Calculated properties

[r2SCAN] an extra Cu atom in amorphous WO3, charge +2, mean over cells (remark: a learned potential made the glass): initial-state strain energy of the glass matrix for migration = 0.70 eV
[r2SCAN] amorphous HfSiO₄ with one added Mo atom, net charge 0, mean of the cells (remark: a learned potential made the glass; an electronic state is unsure; charge or spin leaves the guest in some cells): E_strain(TS) of the amorphous host, migration = 1.78 eV